Computed values

[vdW-DF] PdCuIr4 (P4/mmm): DOS near EF (about ±0.2 eV) = 1.440 states/eV per atom
[revPBE] rock-salt HfN (Fm-3m), -2.4% biaxial strain in (001), no Poisson relaxation: DOS near EF (about ±0.2 eV) = 0.301 states/eV per atom, ⟨vF⟩ = 10.85 10⁵ m/s, strain energy = 30.41 meV per atom, mean in-plane normal stress in the tension-positive convention = -18.35 GPa
[DFT-LDA] Ti2MoWCN (Imm2), +1% biaxial strain in the (001) plane: DOS near EF (about ±0.2 eV) = 0.859 states/eV per atom
[DFT-LDA] Ni3ZnN (Pm-3m), on the lattice of Mn3ZnN: DOS near EF (about ±0.2 eV) = 0.700 states/eV per atom, largest local spin magnetic moment μ_spin = 0.000 μB
[DFT (PBEsol)] NbW3Mo2 (Amm2): DOS near EF (about ±0.2 eV) = 0.450 states/eV per atom
[DFT (PBEsol)] NaCl-type YBi: DOS near EF (about ±0.2 eV) = 0.153 states/eV per atom, ⟨vF⟩ = 7.469 10⁵ m/s, Hill shear modulus = 32.53 GPa, Young's modulus (Voigt–Reuss–Hill average) = 82.59 GPa, elastic constant C11 = 146.6 GPa, elastic constant C12 = 16.34 GPa
[DFT-LDA] iron cobalt magnesium carbide Fe3Co3Mg2C2 (P4mm), +1% uniaxial deformation along [110]: DOS near EF (about ±0.2 eV) = 0.816 states/eV per atom, spin polarization near the Fermi level = -61.45 %, largest local spin magnetic moment μ_spin = 1.369 μB
[DFT (PBE)] Li3Ag (Fm-3m): DOS near EF (about ±0.2 eV) = 0.395 states/eV per atom, ⟨vF⟩ = 7.268 10⁵ m/s, Hill shear modulus = 7.88 GPa, Young's modulus (Voigt–Reuss–Hill average) = 21.47 GPa, elastic constant C11 = 27.87 GPa, elastic constant C12 = 25.15 GPa
[r2SCAN+rVV10] beta-ThNi2P2, +1.5% isotropic strain within the (100) plane: DOS near EF (about ±0.2 eV) = 0.416 states/eV per atom
[DFT (PBEsol)] ErNbO4 (I-4m2), +3% biaxial strain in the (001) plane (remark: doubtful): DOS near EF (about ±0.2 eV) = 1.058 states/eV per atom, strain energy = 20.93 meV per atom
[revPBE+D3(BJ)] AlB3N3As (P3m1), pressure: 4 GPa: DOS near EF (about ±0.2 eV) = 0.209 states/eV per atom
[optB88-vdW] NbReS2Se2 (P-6m2), -1.5% biaxial strain in the (0001) plane: DOS near EF (about ±0.2 eV) = 0.799 states/eV per atom, strain energy = 6.630 meV per atom, mean in-plane normal stress in the tension-positive convention = -3.358 GPa